Relaxed structures from a DFT study of Mg on Ga's site next to S on O's site in Ga2O3 (C2/m)

They can include metastable forms and reference structures, such as a clean host or a free molecule. Learned potentials proposed many of the starting structures, and made any amorphous part.

A periodic cell (Ga67MgO101S, charge +3), relaxed in HSE06:
170
Lattice="-3.3664 -4.563 -11.2802 -1.3865 -12.168 5.6401 -10.8923 6.084 -5.6401" pbc="T T T"
Ga -13.592 1.507 -15.261
Ga -13.561 -1.521 -15.249
O -13.093 -4.561 -13.494
O -13.1 -1.527 -13.485
O -13.091 1.514 -13.509
Ga -10.181 -3.041 -12.917
Ga -10.164 0.009 -12.937
O -9.214 -4.586 -12.602
O -9.194 -1.518 -12.621
Ga -13.468 -6.064 -12.334
Ga -13.399 -3.056 -12.331
Ga -13.386 0.007 -12.345
O -11.58 -6.06 -11.653
O -5.413 -4.543 -11.721
O -11.515 -0.003 -11.654
O -11.536 -3.045 -11.632
O -7.425 -6.151 -10.982
O -13.653 -7.611 -10.928
O -13.617 -4.565 -10.925
O -7.465 -3.077 -10.912
O -13.602 -1.518 -10.938
Ga -5.523 -5.965 -10.439
Ga -11.754 -10.652 -10.23
Ga -8.934 -9.084 -10.164
Ga -11.833 -7.597 -10.239
Ga -11.752 -4.559 -10.231
Ga -5.599 -3.029 -10.23
Ga -11.698 -1.536 -10.241
Ga -11.706 1.516 -10.249
O -9.928 -7.581 -10.104
O -9.789 -10.614 -9.852
Ga -8.912 -6.085 -9.911
O -3.722 -6.113 -9.87
O -9.811 -4.552 -9.851
O -9.791 -1.554 -9.875
O -9.796 1.496 -9.914
Ga -8.777 -3.051 -9.574
Ga -8.847 -0.028 -9.555
O -12.032 -12.154 -9.058
O -12.086 -9.137 -9.097
O -12.082 -6.073 -9.087
O -5.953 -4.623 -9.128
O -12.063 -3.047 -9.073
O -12.033 -0.014 -9.099
O -12.005 3.045 -9.084
O -5.927 -1.55 -9.042
O -6.176 -7.885 -8.744
S -7.695 -8.131 -8.377
O -8.231 -6.651 -8.192
O -8.357 -12.139 -7.788
O -8.342 -3.058 -7.79
O -8.343 0.019 -7.808
Ga -5.482 -13.684 -7.304
Ga -5.479 -10.655 -7.34
Ga -11.607 -9.125 -7.329
Ga -11.593 -6.113 -7.324
Ga -5.485 -4.577 -7.348
Ga -11.582 -3.067 -7.307
Ga -5.446 -1.539 -7.27
Ga -11.545 -0.03 -7.343
Ga -11.557 3.033 -7.312
O -10.596 -7.63 -7.119
O -4.491 -12.162 -7.04
O -10.54 -10.615 -7.04
O -4.425 -9.179 -6.994
O -4.438 -6.068 -7.041
O -10.551 -4.599 -7.049
O -4.476 -3.078 -7.033
O -10.582 -1.55 -7.006
O -10.605 1.507 -6.982
O -10.615 4.568 -6.989
Ga -5.309 -7.624 -6.933
Ga -8.68 -13.728 -6.686
Ga -2.547 -3.053 -6.711
Ga -8.678 -1.477 -6.66
Ga -8.683 1.538 -6.642
Ga -8.752 -10.813 -6.43
Ga -8.756 -4.382 -6.447
Mg -8.87 -7.55 -6.247
O -6.846 -10.582 -6.06
O -6.839 -4.597 -6.06
O -6.814 -13.686 -5.988
O -12.924 -9.138 -6.016
O -12.927 -6.088 -6.029
O -6.796 -1.517 -5.981
O -6.788 1.538 -5.978
O -6.787 -7.567 -5.865
O -2.684 -4.567 -5.316
O -2.694 -1.532 -5.311
O -8.852 0.029 -5.254
O -8.855 3.05 -5.25
O -8.852 -12.237 -5.182
O -8.867 -9.237 -5.228
O -8.879 -5.916 -5.215
O -8.865 -2.949 -5.197
Ga -13.077 -7.614 -4.637
Ga -6.945 -6.064 -4.555
Ga -6.925 -2.979 -4.57
Ga -6.949 0.035 -4.571
Ga -6.941 3.059 -4.569
Ga -6.949 -12.205 -4.525
Ga -6.959 -9.122 -4.532
O -5.085 -15.234 -4.281
O -5.057 -12.173 -4.293
O -5.043 -9.115 -4.284
O -11.129 -7.598 -4.33
O -5.027 -6.091 -4.279
O -11.207 -4.517 -4.283
O -5.028 -3.029 -4.3
O -11.227 -1.483 -4.26
O -5.036 0.018 -4.262
O -11.227 1.537 -4.226
Ga -4.043 -4.559 -4.059
Ga -4.1 -13.709 -3.986
Ga -4.068 -10.65 -3.991
Ga -4.026 -7.613 -3.979
Ga -4.037 -1.502 -4.034
Ga -10.202 0.014 -3.975
Ga -10.227 -9.151 -3.927
Ga -10.246 -6.032 -3.933
Ga -10.251 -2.994 -3.931
O -7.276 -4.522 -3.471
O -7.272 -10.661 -3.423
O -7.345 -7.585 -3.393
O -7.285 -1.488 -3.426
O -7.269 1.542 -3.408
O -3.531 -4.568 -2.303
O -3.56 -1.518 -2.256
O -3.608 -13.706 -2.227
O -3.616 -10.654 -2.219
O -9.757 -9.121 -2.17
O -3.588 -7.631 -2.216
O -9.766 -6.074 -2.183
O -9.74 -3.03 -2.186
O -3.593 1.526 -2.229
Ga -6.891 -4.552 -1.702
Ga -6.869 -1.524 -1.659
Ga -6.831 -10.652 -1.636
Ga -6.846 -7.594 -1.626
O -5.851 -12.182 -1.367
O -5.857 -9.118 -1.371
O -5.86 -6.049 -1.353
O -12.004 -4.548 -1.386
O -5.845 -3.052 -1.401
Ga -3.914 -6.102 -1.158
Ga -3.902 -3.055 -1.191
Ga -3.929 -12.18 -1.073
Ga -3.937 0.009 -1.127
Ga -3.947 -9.146 -1.05
Ga -10.081 -7.597 -1.021
Ga -10.103 -4.556 -1.038
O -2.041 -9.139 -0.376
O -2.02 -6.124 -0.427
O -8.205 -4.585 -0.38
O -8.191 -7.588 -0.336
O -2.009 -3.047 -0.303
O -4.03 -4.58 0.159
O -4.098 -10.65 0.343
O -4.102 -7.592 0.351
O -10.273 -6.097 0.369
Ga -2.139 -4.696 0.874
Ga -2.222 -10.646 1.021
Ga -2.238 -7.641 1.03
O -6.41 -9.082 1.39
Ga -5.442 -10.619 1.631
Ga -5.401 -7.575 1.698
O -2.514 -12.181 2.162
O -2.585 -9.131 2.202
O -2.615 -6.062 2.16
Ga -2.057 -12.158 3.922

A periodic cell (Ga67MgO101S, charge +1), relaxed in HSE06:
170
Lattice="-3.3664 -4.563 -11.2802 -1.3865 -12.168 5.6401 -10.8923 6.084 -5.6401" pbc="T T T"
Ga -13.582 -1.517 -15.251
Ga -13.562 1.524 -15.258
O -13.115 -4.554 -13.486
O -13.104 -1.513 -13.485
O -13.084 1.521 -13.493
Ga -10.204 -3.056 -12.936
Ga -10.209 -0.019 -12.941
O -9.209 -4.572 -12.653
O -9.222 -1.537 -12.634
Ga -13.427 -6.079 -12.339
Ga -13.416 -3.025 -12.321
Ga -13.437 0.01 -12.33
O -11.553 -6.083 -11.658
O -5.407 -4.558 -11.647
O -11.551 -3.05 -11.646
O -11.543 -0.006 -11.636
O -13.614 -7.602 -10.939
O -7.454 -6.092 -10.932
O -13.614 -4.572 -10.933
O -7.464 -3.05 -10.909
O -13.595 -1.512 -10.907
Ga -11.774 -10.677 -10.242
Ga -11.745 -7.602 -10.241
Ga -5.566 -6.018 -10.241
Ga -11.701 -4.577 -10.25
Ga -5.559 -3.021 -10.232
Ga -11.717 -1.523 -10.229
Ga -11.707 1.512 -10.24
Ga -8.952 -9.156 -10.034
O -9.821 -7.587 -9.938
O -3.651 -6.074 -9.929
O -9.795 -4.578 -9.921
O -9.814 -1.54 -9.891
O -9.795 1.511 -9.921
Ga -8.775 -6.084 -9.594
Ga -8.813 -3.058 -9.614
Ga -8.847 -0.019 -9.574
O -12.073 -12.189 -9.069
O -12.062 -9.144 -9.102
O -5.838 -7.535 -9.1
O -12.07 -6.086 -9.089
O -5.898 -4.524 -9.077
O -12.064 -3.059 -9.095
O -12.044 -0.004 -9.053
O -12.024 3.041 -9.097
O -5.9 -1.523 -9.046
O -6.371 -10.188 -8.677
S -7.741 -9.385 -8.155
O -8.286 -6.03 -7.859
O -8.367 -12.245 -7.795
O -8.372 -3.021 -7.838
O -8.384 -0.003 -7.811
Ga -11.597 -9.134 -7.324
Ga -5.464 -7.557 -7.282
Ga -11.567 -6.129 -7.319
Ga -5.452 -4.537 -7.3
Ga -11.561 -3.08 -7.346
Ga -5.442 -1.516 -7.27
Ga -11.594 -0.005 -7.279
Ga -11.56 3.051 -7.335
O -4.474 -12.153 -7.079
O -10.585 -10.659 -7.052
O -10.58 -7.65 -7.095
Ga -5.383 -10.607 -7.044
O -4.438 -9.074 -6.975
O -4.455 -6.051 -7.01
O -10.597 -4.593 -7.019
O -4.445 -3.03 -7.004
O -10.64 -1.536 -6.97
O -10.624 1.516 -6.974
O -10.599 4.575 -7.024
Ga -8.693 -13.758 -6.664
Ga -8.671 -4.564 -6.698
Ga -2.532 -3.046 -6.696
Ga -8.703 -1.525 -6.663
Ga -8.698 1.525 -6.668
Ga -8.745 -10.796 -6.516
Mg -8.694 -7.47 -6.513
O -6.795 -13.695 -5.989
O -12.923 -9.138 -6.014
O -12.919 -6.098 -6.01
O -6.783 -4.521 -6
O -6.799 -1.507 -5.993
O -6.809 1.519 -5.982
O -6.775 -10.698 -5.864
O -6.724 -7.589 -5.915
O -8.838 -9.202 -5.287
O -2.694 -4.564 -5.292
O -8.871 -3 -5.27
O -2.693 -1.522 -5.289
O -8.87 -0.001 -5.258
O -8.875 3.023 -5.268
O -8.862 -12.218 -5.207
O -8.834 -5.968 -5.21
Ga -13.068 -7.616 -4.617
Ga -6.946 -6.077 -4.587
Ga -6.957 -3.031 -4.605
Ga -6.964 -0.005 -4.579
Ga -6.975 3.027 -4.583
Ga -6.946 -12.172 -4.508
Ga -6.964 -9.113 -4.541
O -5.035 -15.207 -4.275
O -5.022 -12.172 -4.272
O -11.147 -7.596 -4.3
O -11.209 -4.54 -4.269
O -5.035 -3.035 -4.268
O -5.044 0.001 -4.278
O -5.032 -9.141 -4.226
O -5.034 -6.081 -4.238
O -11.258 -1.491 -4.221
O -11.236 1.509 -4.215
Ga -4.046 -13.695 -3.981
Ga -4.029 -10.657 -3.962
Ga -10.186 -9.135 -3.993
Ga -4.054 -7.607 -3.981
Ga -10.196 -6.05 -3.971
Ga -4.046 -4.558 -4.015
Ga -10.215 -3.024 -3.987
Ga -4.047 -1.514 -4.009
Ga -10.203 0.006 -3.973
O -7.287 -4.544 -3.452
O -7.305 -10.642 -3.374
O -7.32 -7.596 -3.401
O -7.291 -1.524 -3.427
O -7.305 1.511 -3.425
O -3.535 -4.572 -2.255
O -3.575 -13.696 -2.213
O -3.59 -10.664 -2.194
O -9.771 -9.136 -2.206
O -3.59 -7.611 -2.187
O -9.749 -6.069 -2.197
O -9.749 -3.03 -2.217
O -3.582 -1.512 -2.234
O -3.582 1.49 -2.205
Ga -6.866 -4.554 -1.698
Ga -6.826 -1.53 -1.656
Ga -6.836 -10.643 -1.613
Ga -6.85 -7.592 -1.633
O -5.836 -12.163 -1.359
O -5.852 -6.062 -1.363
O -12.008 -4.54 -1.393
O -5.838 -3.058 -1.369
O -5.853 -9.11 -1.337
Ga -3.959 -9.157 -1.069
Ga -10.084 -7.607 -1.062
Ga -3.93 -6.075 -1.098
Ga -10.092 -4.552 -1.056
Ga -3.909 -3.028 -1.133
Ga -3.92 -12.19 -1.047
Ga -3.936 -0.019 -1.043
O -2.046 -9.166 -0.425
O -8.217 -7.627 -0.367
O -8.182 -4.554 -0.377
O -2.026 -3.021 -0.411
O -2.031 -6.088 -0.253
O -4.062 -4.549 0.218
O -4.091 -10.644 0.366
O -4.073 -7.561 0.417
O -10.254 -6.08 0.351
Ga -2.177 -7.759 0.86
Ga -2.214 -10.695 1.046
Ga -2.182 -4.424 0.951
O -6.495 -6.155 1.29
O -6.435 -9.135 1.382
Ga -5.442 -10.653 1.664
Ga -5.447 -7.624 1.706
O -2.537 -12.19 2.2
O -2.558 -9.113 2.17
Ga -2.086 -12.159 3.977
Ga -2.123 -9.115 3.959

A periodic cell (Ga67MgO101S, charge -1), relaxed in HSE06:
170
Lattice="-3.3664 -4.563 -11.2802 -1.3865 -12.168 5.6401 -10.8923 6.084 -5.6401" pbc="T T T"
Ga -13.569 1.523 -15.257
O -13.082 -4.559 -13.54
O -13.138 -1.507 -13.511
O -13.126 1.514 -13.48
Ga -10.198 -3.013 -12.963
Ga -10.196 0.008 -12.936
O -9.192 -1.504 -12.663
O -9.234 -4.551 -12.647
Ga -13.431 -6.075 -12.36
Ga -13.448 -3.041 -12.36
Ga -13.453 -0.008 -12.331
O -11.561 -6.157 -11.718
O -11.556 -2.918 -11.727
O -11.548 0.032 -11.653
O -5.425 -4.568 -11.622
O -13.673 -4.514 -11.054
O -13.653 -7.69 -11.007
O -7.469 -6.093 -10.913
O -7.45 -3.026 -10.914
O -13.62 -1.477 -10.939
Mg -11.662 -4.432 -10.394
Ga -11.677 -7.689 -10.347
Ga -11.7 1.533 -10.253
Ga -11.713 -10.69 -10.233
Ga -5.587 -6.081 -10.233
Ga -5.561 -3.036 -10.226
Ga -11.713 -1.5 -10.244
O -9.787 -7.616 -9.898
O -3.674 -6.078 -9.92
O -9.749 -4.557 -9.879
O -9.779 -1.512 -9.918
O -9.783 1.53 -9.916
Ga -8.802 -9.138 -9.612
Ga -8.813 -6.077 -9.604
Ga -8.797 -3.04 -9.613
Ga -8.797 0.005 -9.629
O -12.049 -12.194 -9.069
O -12.033 -9.19 -9.095
O -5.926 -7.604 -9.087
O -5.928 -4.56 -9.074
O -12.094 -2.938 -9.077
O -5.897 -1.514 -9.075
O -12.042 0.034 -9.088
O -12.052 3.034 -9.07
S -12.535 -6.128 -8.957
O -8.341 0.006 -7.854
O -8.332 -12.167 -7.841
O -8.332 -9.135 -7.84
O -8.349 -6.095 -7.823
O -8.324 -3.03 -7.838
Ga -5.443 -10.65 -7.311
Ga -11.599 -9.121 -7.318
Ga -5.461 -7.602 -7.313
Ga -5.478 -4.572 -7.301
Ga -11.611 -3.036 -7.342
Ga -5.449 -1.525 -7.299
Ga -11.588 -0.009 -7.317
Ga -11.594 3.026 -7.297
O -4.461 -12.174 -7.052
O -4.477 -9.115 -7.061
O -10.593 -10.639 -7.013
Ga -11.522 -6.088 -7.05
O -4.483 -6.082 -7.017
O -4.507 -3.063 -6.977
O -10.597 -1.522 -7.011
O -10.598 1.513 -7.018
O -10.612 4.549 -7.005
O -10.564 -7.641 -6.933
O -10.579 -4.527 -6.944
Ga -8.675 -13.685 -6.676
Ga -8.677 -10.651 -6.676
Ga -8.659 -7.62 -6.669
Ga -8.675 -4.551 -6.685
Ga -2.587 -3.066 -6.655
Ga -8.689 -1.516 -6.694
Ga -8.684 1.521 -6.698
O -6.784 -13.687 -6.001
O -6.779 -10.649 -6.004
O -12.941 -9.116 -6.01
O -6.787 -7.606 -5.996
O -6.809 -4.572 -5.994
O -6.8 -1.517 -6.007
O -6.799 1.528 -6.012
O -12.966 -6.088 -5.881
O -8.83 -12.16 -5.276
O -8.825 -9.136 -5.261
O -8.854 -6.09 -5.255
O -2.721 -4.553 -5.274
O -8.845 -3.036 -5.275
O -8.85 0.004 -5.296
O -8.857 3.038 -5.283
O -2.731 -1.531 -5.24
Ga -6.922 -12.166 -4.593
Ga -6.927 -9.135 -4.585
Ga -13.13 -7.603 -4.552
Ga -6.959 -6.086 -4.587
Ga -6.966 -3.039 -4.597
Ga -6.961 -0.001 -4.609
Ga -6.957 3.031 -4.601
O -5.039 -15.205 -4.266
O -5.016 -12.169 -4.276
O -5.022 -9.133 -4.269
O -5.048 -6.083 -4.265
O -11.202 -4.583 -4.258
O -5.057 -3.045 -4.252
O -11.191 -1.525 -4.298
O -11.192 1.521 -4.299
O -11.195 -7.601 -4.245
O -5.056 0.001 -4.25
Ga -4.011 -13.683 -3.971
Ga -3.985 -10.656 -4.001
Ga -10.188 -9.117 -3.985
Ga -4.046 -7.606 -3.986
Ga -10.192 -6.088 -3.955
Ga -4.061 -4.563 -3.978
Ga -10.213 -3.052 -4.009
Ga -4.075 -1.521 -3.96
Ga -10.203 -0.002 -4.013
Ga -10.213 3.046 -4
O -7.288 -1.518 -3.454
O -7.29 1.52 -3.455
O -7.278 -10.65 -3.433
O -7.29 -7.608 -3.432
O -7.3 -4.563 -3.438
O -3.711 -10.624 -2.169
O -9.736 -9.12 -2.206
O -3.619 -7.592 -2.203
O -9.734 -6.095 -2.189
O -3.603 -4.556 -2.205
O -9.756 -3.059 -2.244
O -3.612 -1.514 -2.188
O -3.6 1.519 -2.191
O -3.752 -13.733 -2.148
Ga -6.827 -10.638 -1.659
Ga -6.844 -7.595 -1.656
Ga -6.827 -4.559 -1.674
Ga -6.842 -1.52 -1.681
O -5.851 -6.079 -1.37
O -12.014 -4.586 -1.39
O -5.847 -3.04 -1.373
O -5.879 -12.167 -1.329
O -5.871 -9.108 -1.342
Ga -3.935 -6.08 -1.052
Ga -10.106 -4.565 -1.066
Ga -3.964 -12.171 -1.029
Ga -3.949 -9.112 -1.037
Ga -10.088 -7.612 -1.032
Ga -3.94 -3.039 -1.039
Ga -3.955 0.006 -1.026
O -2.051 -9.134 -0.371
O -8.186 -7.611 -0.357
O -2.044 -6.085 -0.381
O -8.175 -4.598 -0.386
O -2.049 -3.048 -0.368
O -4.114 -10.647 0.39
O -4.097 -7.606 0.364
O -10.245 -6.112 0.366
O -4.099 -4.57 0.362
Ga -2.205 -7.614 1.029
Ga -2.211 -4.568 1.04
Ga -2.24 -10.657 1.088
O -6.43 -9.127 1.383
O -6.42 -6.098 1.369
Ga -5.452 -10.651 1.678
Ga -5.432 -7.613 1.668
O -2.553 -9.124 2.207
O -2.544 -6.09 2.19
O -2.592 -12.178 2.254
Ga -2.109 -12.188 4.008
Ga -2.079 -9.131 3.98

A periodic cell (Ga67MgO101S, charge +3), relaxed in DD-r2SCAN (26.5% exact exchange):
170
Lattice="-3.3153 -4.5262 -11.2031 -1.3831 -12.0698 5.6015 -10.7797 6.0349 -5.6015" pbc="T T T"
Ga -13.399 -1.509 -15.137
Ga -13.433 1.494 -15.149
O -12.937 -4.526 -13.395
O -12.945 -1.514 -13.385
O -12.934 1.503 -13.409
Ga -10.068 -3.019 -12.822
Ga -10.053 0.007 -12.843
O -9.105 -4.552 -12.51
O -9.085 -1.507 -12.531
Ga -13.236 0.009 -12.253
Ga -13.317 -6.017 -12.242
Ga -13.249 -3.032 -12.24
O -11.449 -6.012 -11.562
O -5.342 -4.51 -11.623
O -11.384 -0.003 -11.563
O -11.405 -3.021 -11.542
O -13.51 -7.55 -10.851
O -7.342 -6.107 -10.891
O -13.46 -1.505 -10.861
O -13.473 -4.527 -10.847
O -7.38 -3.054 -10.834
Ga -5.46 -5.925 -10.347
Ga -11.629 -10.569 -10.154
Ga -11.71 -7.535 -10.16
Ga -11.626 -4.519 -10.154
Ga -5.53 -3.008 -10.153
Ga -11.574 -1.521 -10.165
Ga -11.58 1.505 -10.17
Ga -8.844 -9.01 -10.101
O -9.824 -7.517 -10.017
O -9.686 -10.531 -9.778
O -3.672 -6.065 -9.79
Ga -8.814 -6.032 -9.826
O -9.707 -4.51 -9.774
O -9.686 -1.539 -9.798
O -9.689 1.485 -9.837
Ga -8.675 -3.023 -9.502
Ga -8.741 -0.026 -9.485
O -5.892 -4.587 -9.053
O -11.915 -12.059 -8.989
O -11.969 -9.064 -9.028
O -11.965 -6.022 -9.017
O -11.945 -3.019 -9.004
O -5.863 -1.538 -8.974
O -11.913 -0.013 -9.028
O -11.886 3.022 -9.013
O -6.088 -7.806 -8.693
S -7.599 -8.069 -8.324
O -8.135 -6.598 -8.118
O -8.258 -12.04 -7.73
O -8.242 -3.034 -7.732
O -8.243 0.018 -7.75
Ga -5.417 -10.572 -7.282
Ga -11.494 -9.053 -7.274
Ga -11.479 -6.063 -7.267
Ga -5.422 -4.535 -7.288
Ga -11.468 -3.042 -7.251
Ga -11.429 -0.031 -7.285
Ga -11.443 3.008 -7.253
Ga -5.423 -13.576 -7.248
Ga -5.387 -1.524 -7.216
O -10.487 -7.569 -7.067
O -4.433 -12.067 -6.988
O -10.43 -10.531 -6.989
O -4.379 -6.013 -6.986
O -10.44 -4.562 -6.998
O -4.418 -3.049 -6.978
O -10.468 -1.539 -6.954
O -4.369 -9.107 -6.944
Ga -5.24 -7.56 -6.882
O -10.491 1.494 -6.93
O -10.501 4.53 -6.936
Ga -2.509 -3.027 -6.656
Ga -8.586 -13.616 -6.633
Ga -8.583 -1.465 -6.607
Ga -8.588 1.525 -6.592
Ga -8.657 -10.722 -6.386
Ga -8.661 -4.35 -6.403
Mg -8.77 -7.486 -6.209
O -6.767 -10.501 -6.006
O -12.79 -9.063 -5.963
O -12.793 -6.038 -5.975
O -6.76 -4.557 -6.008
O -6.737 -13.577 -5.937
O -6.719 -1.504 -5.931
O -6.711 1.526 -5.928
O -6.707 -7.505 -5.822
O -2.652 -4.53 -5.274
O -2.663 -1.519 -5.268
O -8.775 -9.162 -5.193
O -8.787 -5.867 -5.178
O -8.774 -2.926 -5.161
O -8.761 0.028 -5.215
O -8.764 3.025 -5.213
O -8.763 -12.139 -5.147
Ga -12.948 -7.551 -4.596
Ga -6.878 -12.105 -4.492
Ga -6.888 -9.048 -4.498
Ga -6.874 -6.015 -4.52
Ga -6.855 -2.957 -4.535
Ga -6.878 0.033 -4.534
Ga -6.87 3.032 -4.533
O -5.005 -12.074 -4.254
O -11.021 -7.535 -4.288
O -4.975 -3.005 -4.258
O -5.032 -15.113 -4.24
O -4.991 -9.042 -4.247
O -4.974 -6.043 -4.24
O -11.096 -4.48 -4.244
O -11.116 -1.47 -4.22
O -4.983 0.016 -4.222
O -11.113 1.525 -4.188
Ga -4.052 -13.599 -3.95
Ga -4.018 -10.564 -3.956
Ga -3.993 -4.523 -4.021
Ga -3.988 -1.49 -3.995
Ga -10.118 -9.075 -3.897
Ga -3.976 -7.552 -3.943
Ga -10.137 -5.983 -3.9
Ga -10.141 -2.97 -3.898
Ga -10.093 0.014 -3.94
O -7.207 -10.575 -3.394
O -7.277 -7.523 -3.366
O -7.211 -4.486 -3.442
O -7.217 -1.478 -3.395
O -7.203 1.528 -3.378
O -3.487 -4.532 -2.278
O -3.562 -13.593 -2.205
O -3.57 -10.567 -2.197
O -9.653 -9.047 -2.152
O -3.543 -7.57 -2.193
O -9.66 -6.025 -2.163
O -9.634 -3.008 -2.165
O -3.518 -1.506 -2.228
O -3.548 1.513 -2.206
Ga -6.833 -4.515 -1.688
Ga -6.77 -10.565 -1.62
Ga -6.783 -7.531 -1.611
Ga -6.807 -1.515 -1.64
O -5.791 -12.081 -1.354
O -5.798 -9.043 -1.359
O -11.888 -4.513 -1.372
O -5.788 -3.032 -1.379
O -5.802 -5.998 -1.338
Ga -3.861 -3.032 -1.171
Ga -3.889 -12.08 -1.057
Ga -3.874 -6.054 -1.14
Ga -3.896 0.009 -1.107
Ga -3.907 -9.072 -1.035
Ga -9.982 -7.536 -1.009
Ga -10.006 -4.521 -1.023
O -2.02 -9.064 -0.363
O -1.998 -6.075 -0.41
O -8.124 -4.548 -0.365
O -8.111 -7.528 -0.325
O -1.989 -3.023 -0.293
O -3.994 -4.544 0.167
O -4.064 -10.563 0.345
O -4.069 -7.528 0.351
O -10.181 -6.048 0.369
Ga -2.123 -4.654 0.879
Ga -2.206 -10.56 1.022
Ga -2.22 -7.576 1.029
O -6.355 -9.009 1.39
Ga -5.39 -10.534 1.629
Ga -5.35 -7.514 1.693
O -2.505 -12.082 2.158
O -2.574 -9.055 2.193
O -2.605 -6.009 2.156
Ga -2.054 -12.062 3.906

A periodic cell (Ga67MgO101S, charge +1), relaxed in DD-r2SCAN (26.5% exact exchange):
170
Lattice="-3.3153 -4.5262 -11.2031 -1.3831 -12.0698 5.6015 -10.7797 6.0349 -5.6015" pbc="T T T"
Ga -13.403 1.515 -15.153
Ga -13.422 -1.503 -15.146
O -12.96 -4.514 -13.392
O -12.949 -1.498 -13.392
O -12.929 1.512 -13.4
Ga -10.098 -0.017 -12.853
Ga -10.091 -3.029 -12.848
O -9.098 -4.532 -12.568
O -9.112 -1.522 -12.55
Ga -13.278 -6.029 -12.254
Ga -13.267 -2.997 -12.235
Ga -13.287 0.013 -12.244
O -11.422 -6.031 -11.574
O -5.334 -4.518 -11.564
O -11.419 -3.022 -11.561
O -11.412 -0.004 -11.552
O -13.47 -7.537 -10.867
O -7.368 -6.041 -10.86
O -13.471 -4.531 -10.861
O -7.377 -3.024 -10.837
O -13.452 -1.496 -10.835
Ga -11.65 -10.589 -10.173
Ga -11.622 -7.536 -10.169
Ga -5.496 -5.969 -10.173
Ga -11.576 -4.536 -10.179
Ga -5.491 -2.995 -10.161
Ga -11.591 -1.508 -10.158
Ga -11.581 1.502 -10.169
Ga -8.861 -9.078 -9.978
O -9.718 -7.518 -9.871
O -3.6 -6.022 -9.859
O -9.687 1.501 -9.851
O -9.689 -4.538 -9.849
O -9.707 -1.527 -9.82
Ga -8.672 -6.033 -9.528
Ga -8.708 -3.032 -9.547
Ga -8.743 -0.018 -9.509
O -11.954 -12.089 -9.007
O -11.942 -9.068 -9.039
O -5.768 -7.471 -9.037
O -11.952 -6.032 -9.025
O -5.833 -4.486 -9.015
O -11.945 -3.031 -9.03
O -5.836 -1.509 -8.983
O -11.922 -0.001 -8.99
O -11.903 3.02 -9.034
O -6.292 -10.107 -8.628
S -7.659 -9.307 -8.108
O -8.183 -5.975 -7.805
O -8.272 -2.994 -7.783
O -8.283 0 -7.759
O -8.267 -12.145 -7.743
Ga -5.43 -13.566 -7.27
Ga -11.481 -9.06 -7.274
Ga -11.45 -6.077 -7.268
Ga -5.394 -4.497 -7.251
Ga -11.446 -3.053 -7.293
Ga -11.443 3.029 -7.284
Ga -5.403 -7.49 -7.233
Ga -5.383 -1.5 -7.221
Ga -11.48 -0.002 -7.228
O -10.467 -7.587 -7.052
O -4.415 -12.056 -7.03
O -10.472 -10.573 -7.006
Ga -5.319 -10.521 -7.001
O -4.398 -5.997 -6.962
O -10.483 -4.553 -6.973
O -4.388 -3.002 -6.958
O -10.485 4.541 -6.98
O -4.383 -8.997 -6.93
O -10.526 -1.521 -6.924
O -10.51 1.505 -6.929
Ga -8.599 -13.643 -6.616
Ga -8.577 -4.524 -6.649
Ga -2.495 -3.018 -6.649
Ga -8.608 -1.509 -6.618
Ga -8.603 1.514 -6.623
Ga -8.649 -10.707 -6.473
Mg -8.597 -7.41 -6.474
O -12.788 -9.061 -5.968
O -12.784 -6.045 -5.965
O -6.705 -4.482 -5.955
O -6.718 -13.582 -5.943
O -6.645 -7.525 -5.871
O -6.722 -1.492 -5.948
O -6.732 1.51 -5.939
O -6.699 -10.612 -5.829
O -8.746 -9.128 -5.254
O -2.662 -4.524 -5.257
O -2.661 -1.506 -5.255
O -8.772 -12.12 -5.175
O -8.745 -5.917 -5.18
O -8.781 -2.973 -5.237
O -8.779 0.001 -5.226
O -8.785 3.001 -5.236
Ga -12.939 -7.551 -4.585
Ga -6.875 -6.025 -4.557
Ga -6.885 -3.003 -4.574
Ga -6.904 3.005 -4.554
Ga -6.874 -12.074 -4.48
Ga -6.891 -9.036 -4.512
Ga -6.892 -0.002 -4.548
O -11.037 -7.532 -4.268
O -4.983 -15.081 -4.242
O -4.97 -12.07 -4.238
O -4.98 -9.065 -4.194
O -4.982 -6.028 -4.203
O -11.098 -4.499 -4.236
O -4.983 -3.007 -4.235
O -11.146 -1.475 -4.187
O -4.992 0.004 -4.245
O -11.122 1.499 -4.184
Ga -3.997 -13.582 -3.952
Ga -10.078 -9.058 -3.966
Ga -4.005 -7.543 -3.952
Ga -3.996 -4.517 -3.985
Ga -10.107 -2.996 -3.957
Ga -3.997 -1.498 -3.98
Ga -3.979 -10.568 -3.932
Ga -10.089 -5.999 -3.943
Ga -10.093 0.01 -3.944
O -7.237 -10.554 -3.354
O -7.253 -7.532 -3.377
O -7.223 -4.504 -3.429
O -7.225 -1.509 -3.402
O -7.239 1.501 -3.401
O -3.53 -13.582 -2.197
O -3.544 -10.574 -2.177
O -9.668 -9.06 -2.192
O -3.545 -7.546 -2.171
O -9.645 -6.018 -2.183
O -3.49 -4.532 -2.238
O -9.643 -3.004 -2.202
O -3.537 -1.496 -2.218
O -3.537 1.482 -2.189
Ga -6.807 -4.514 -1.689
Ga -6.772 -10.554 -1.604
Ga -6.788 -7.526 -1.622
Ga -6.764 -1.515 -1.644
O -5.776 -12.062 -1.352
O -5.793 -6.008 -1.354
O -11.89 -4.501 -1.385
O -5.78 -3.032 -1.362
O -5.793 -9.032 -1.33
Ga -3.917 -9.079 -1.059
Ga -9.986 -7.544 -1.055
Ga -3.889 -6.023 -1.089
Ga -3.868 -2.999 -1.123
Ga -3.88 -12.088 -1.039
Ga -9.993 -4.513 -1.048
Ga -3.895 -0.015 -1.035
O -2.025 -9.087 -0.413
O -8.138 -7.563 -0.362
O -8.101 -4.515 -0.369
O -2.003 -2.992 -0.403
O -2.011 -6.035 -0.248
O -4.026 -4.508 0.217
O -10.161 -6.027 0.344
O -4.056 -10.554 0.361
O -4.039 -7.495 0.413
Ga -2.161 -7.687 0.863
Ga -2.165 -4.388 0.948
Ga -2.197 -10.603 1.038
O -6.442 -6.106 1.281
O -6.381 -9.06 1.375
Ga -5.389 -10.564 1.654
Ga -5.397 -7.561 1.695
O -2.525 -12.087 2.186
O -2.546 -9.034 2.159
Ga -2.078 -12.059 3.949
